Computed values

Within ωB97M-V/SMD//B3LYP-D4, the aqueous cleavage of the Si-Si bond of SiH-Si under the dimer of a nine-atom cage cut from Si(100) and capped with H (a cluster model of silicon) by HF (3 further explicit waters, etchant at 1 mol/L, direct path with no adduct) (remark: this method missed its lab check; the change with temperature is unreliable; rough, as its top isn't a saddle) is found to have a Gibbs energy barrier at 80 °C (largest rise from the reactants or any minimum reached first) of 124.0 kJ/mol and a log10 of the Eyring rate per bond in s⁻¹ (80 °C, 1 mol/L of etchant) of -5.5.